First-principles data

| compound | space group | method | result |
|---|---|---|---|
| Bi3ClO4 | P4/mmm | r2SCAN shifted to the HSE06 gap | refractive index extrapolated to infinite wavelength 2.34; ε_∞ 5.47; index of refraction at 589 nm 2.44; birefringence in the long-wavelength limit 0.111; optical anisotropy Δn (589 nm) 0.120; photon energy at which the direct absorption coefficient reaches 1 μm⁻¹ 3.16 eV |
| scandium carbodiimide | C2/m | HSE06 | calculated electronic band gap 2.9 eV |
| platinum diselenide | Pbca | r2SCAN+rVV10 | hole effective mass along the c axis 0.34 m0; hole effective mass along b 1.2 m0; effective hole mass parallel to a 1.7 m0 |
| Ag3MgZn4 | Immm | r²SCAN | intensity reflection coefficient at 450 nm 75 %; intensity reflection coefficient at 550 nm 72 %; intensity reflection coefficient at 633 nm 77 %; intensity reflection coefficient at 650 nm 78 % |
| BaY2S3 | P-3m1 | r²SCAN | calculated electronic band gap 0.0 eV |
| Ag2Ba8In3 | Cmmm | r²SCAN | g(E_F) 0.90 per eV per atom |
| CuTi5 | P-62m | r²SCAN | average volume per atom 16 Å³ per atom |
| CuH4NSe4W | P1 | r2SCAN+rVV10 | modulus of the copper nuclear quadrupole coupling e²Qq/h 7.01 MHz; highest zero-field quadrupole resonance frequency of the Cu nuclei 3.57 MHz; zz component of the W electric-field-gradient tensor in its principal axis system -8.55 ×10²¹ V/m²; electric field gradient asymmetry η at the tungsten nucleus 0.11 |
| (NO2)SbF6 | Cmmm | HSE06 | calculated electronic band gap 6.1 eV |
| CoIrNiV | Pmmm | r²SCAN | ħω_p 4.29 eV; rms electron group velocity at E_F 4.34 ×10⁵ m/s; ρ·λ 12.7 ×10⁻¹⁶ Ω m²; plasma frequency along the direction where it is lowest 4.18 eV; highest plasma frequency ω_p in any direction 4.49 eV; ρ_0λ along the best axis 11.7 ×10⁻¹⁶ Ω m² |
| BaSrMn2O5 | P4/mmm | HSE06 | calculated smallest direct gap 3.00 eV |
| AgKTe | P63/mmc | r2SCAN+rVV10 | formation energy -0.7 eV/atom |
| ScMg3Cu8 | P3m1 | r²SCAN | zz component of the Sc electric-field-gradient tensor in its principal axis system -0.94 ×10²¹ V/m²; electric field gradient asymmetry η at the scandium nucleus 0.00; modulus of the scandium nuclear quadrupole coupling e²Qq/h 4.99 MHz; highest zero-field quadrupole resonance frequency of the Sc nuclei 1.07 MHz |
| InAsSe | Pnma | r2SCAN+rVV10 shifted to the HSE06 gap | RI at 589 nm (along a) 3.57; RI at 589 nm (along b) 3.77; refractive index along the c axis at 589 nm 3.12 |
| PbS6TaU | P-31c | r2SCAN+rVV10 | zz component of the Pb electric-field-gradient tensor in its principal axis system -2.55 ×10²¹ V/m²; electric field gradient asymmetry η at the lead nucleus 0.01; zz component of the Ta electric-field-gradient tensor in its principal axis system -6.06 ×10²¹ V/m²; electric field gradient asymmetry η at the tantalum nucleus 0.00; modulus of the tantalum nuclear quadrupole coupling e²Qq/h 465 MHz; highest zero-field quadrupole resonance frequency of the Ta nuclei 99.6 MHz |
| Ga3IrY3 | C2/m | r²SCAN | absorptive part of the interband relative permittivity at 0.5 eV 45; absorptive part of the interband relative permittivity at 0.75 eV 40; absorptive part of the interband relative permittivity at 1 eV 29; absorptive part of the interband relative permittivity at 1.25 eV 25; absorptive part of the interband relative permittivity at 1.5 eV 22; absorptive part of the interband relative permittivity at 2 eV 14 |